A surface Hf atom (bonded to 6 O, and to N of the adsorbate; 1.8 Å below the adsorbate-free surface's top heavy atom) beside intact adsorbed NMe3 on hydroxylated monoclinic HfO2(-111) surface (2.3 terminal OH/nm², 2.3 bridging OH/nm²) (coverage 0.76 × 10¹⁴ cm⁻²) was studied in r2SCAN+rVV10, where its distance from Hf to its nearest bonded O neighbour equals 2.04 angstrom, its largest bond length d(Hf–O) equals 2.30 angstrom and its surface–adsorbate Hf–N bond length equals 2.50 angstrom.